Computed values

Within r²SCAN, tetragonal YAgOSe [P4/nmm] is found to have a net magnetic moment of 0.00 μB per atom.
orthorhombic BaMnSbAs [Imm2] was studied in r²SCAN, where its net magnetic moment equals 0.00 μB per atom.